First-principles data

Formula; Case; Functional; Remark; Binding-energy shift of the Te 3d photoemission peak from its position in the defect-free material [eV]
zinc-blende cadmium telluride; phosphorus–silver complex (P_Te–Ag_Cd), charge +2, atom: Te with 1 P at 2.58 Å and 3 Cd at 2.86 to 2.96 Å, 2.6 Å from the defect; HSE06 ΔSCF on r²SCAN geometries; such values missed their lab check, which had only other elements; 1.03